Calculated properties

rutile TiO2 with 3 B substituting for Ti and 1 B interstitial per 12 formula units (lowest arrangement found, stress-free, space group P1) was studied in PBEsol (remark: not checked against measurements; the rutile cell is partly reconstructed; the rutile cell can't hold a distortion that may lower it), where its lowest zone-center optical phonon frequency of the 37-atom cell without LO-TO splitting equals 88 cm⁻¹ and its highest Γ-point optical phonon frequency (37-atom cell, without LO-TO splitting) equals 1284 cm⁻¹.

Within PBEsol, a TiO2/ZrO2 superlattice (anatase structure, (001) orientation) (5 and 1 cation planes in turn, stress-free, space group C2) (remark: not checked against measurements) is found to have a lowest zone-center optical phonon frequency of the 36-atom cell without LO-TO splitting of 35 cm⁻¹ and a highest Γ-point optical phonon frequency (36-atom cell, without LO-TO splitting) of 851 cm⁻¹.

RP Sr5Ti4O13 ((001) film clamped to the lattice of LaNiO3, space group Ccce) was studied in PBEsol (remark: not checked against measurements), where its lowest zone-center optical phonon frequency of the 44-atom cell without LO-TO splitting equals 64 cm⁻¹ and its highest Γ-point optical phonon frequency (44-atom cell, without LO-TO splitting) equals 858 cm⁻¹.

a rutile cell of 16 TiO2 formula units with 1 Ti replaced with Bi and 1 H inserted interstitially (lowest arrangement found, stress-free, space group P1) was studied in PBEsol (remark: not checked against measurements; the rutile cell can't hold a distortion that may lower it), where its lowest zone-center optical phonon frequency of the 49-atom cell without LO-TO splitting equals 34 cm⁻¹ and its highest Γ-point optical phonon frequency (49-atom cell, without LO-TO splitting) equals 3278 cm⁻¹.

perovskite BaZrO3 with 6 Zr replaced by Hf in a supercell of 8 formula units (one quasi-random cell, stress-free, space group Pmma) was studied in PBEsol (remark: not checked against measurements; its symmetry isn't settled), where its lowest zone-center optical phonon frequency of the 40-atom cell without LO-TO splitting equals 22 cm⁻¹ and its highest Γ-point optical phonon frequency (40-atom cell, without LO-TO splitting) equals 813 cm⁻¹.

a (110) superlattice of perovskite SrTiO3 and CaTiO3 (3 and 1 cation planes in turn, stress-free, space group Pnc2) was studied in PBEsol (remark: not checked against measurements), where its lowest zone-center optical phonon frequency of the 80-atom cell without LO-TO splitting equals 58 cm⁻¹ and its highest Γ-point optical phonon frequency (80-atom cell, without LO-TO splitting) equals 815 cm⁻¹.